DFT results

| formula | system | theory | remark | result |
|---|---|---|---|---|
| monoclinic HfO2(001) on amorphous SiO2 | Si atom (bonded to 4 O at 1.59 to 1.74 Å; 0.0 Å from the defect's centre; 0.6 Å into the amorphous SiO2 from the interface) at a regular Si atom (as a self-trapping site) (charge +2; 0.6 Å into the amorphous SiO2 from the interface) in a stack | PBEsol ΔSCF on HSE06 geometries | atoms' shifts narrowly missed their lab check; one small model of the interface; the frozen core made Si's shifts 12% too large in test molecules | core-level Si 2p binding-energy shift (relative to the mean line inside the amorphous SiO2 without the defect) 0.70 eV; initial-state part of the Si 2p shift (relative to the mean line inside the amorphous SiO2 without the defect) 1.31 eV; final-state (screening) part of the Si 2p shift (relative to the mean line inside the amorphous SiO2 without the defect) -0.61 eV |
| interstitial H in a non-crystalline In-Ga-Zn mixed oxide (In:Ga:Zn = 1:3:6 by moles of metal) | model 3 (154 atoms/cell), Fermi level at EC, reservoir ½H₂ | DD-PBE0 | a learned potential made the glass; not checked against measurements; includes a lasting rearrangement of the glass | formation energy at the most stable site (charge -1, as a hydroxyl beside two trapped electrons) 0.04 eV |